We ran RPBE//r2SCAN+rVV10 on the reaction H(g) → H(surface) on initially bare Si(111), with adatoms and rest atoms (2×2), after adsorbing 7.8 H per nm² (1.53 nm² cell) (remark: r2SCAN+rVV10 missed its lab check on metals; a rebuilt layer, which a real surface needn't reach) and found that its mean reaction energy (from zero up to this coverage) is -3.05 eV.

When the reaction 1/2 Cl2(g) → Cl(surface) on initially bare Cu(110), after adsorbing 5.6 Cl per nm² (0.72 nm² cell) is calculated with RPBE//r2SCAN+rVV10 (remark: r2SCAN+rVV10 missed its lab check), the mean reaction energy (from zero up to this coverage) is -1.85 eV and the mean reaction energy (from 2.8 per nm² up to this coverage) is -1.86 eV.